According to r²SCAN, N₂ScZr (P4/mmm) has a density ρ of 5.83 g/cc, an energy relative to competing phases of -7 meV atom⁻¹, a cohesion energy of 6.92 eV/atom and a D(EF) of 0.21 per eV per atom.
According to r2SCAN+U, Ni₄O₁₂P₃ (I4̄2d) has a phonon mean free path at 50% cumulative lattice thermal conductivity at 300 K (BTE, r2SCAN+U) of 41.7 nm and a Γ_4ph/Γ_total of heat-carrying phonons at 300 K (r2SCAN+U, BTE) of 3.0 %.
According to r2SCAN+rVV10, Fe₂Zn (P3̄m1) has a ΔEf of 0.0 eV/atom.
According to r²SCAN, AgCa₂Ga₃ (Cm) has a clean-limit λL (r2SCAN, SOC-corrected where applicable) of 58 nm, a clean-limit coherence length (r2SCAN, with any SOC correction) of 1352 nm, a λep⟨(ħω)²⟩ in r²SCAN, including any correction for spin–orbit coupling of 99 meV² and an ω_log (r2SCAN, with any SOC correction) of 12.6 meV.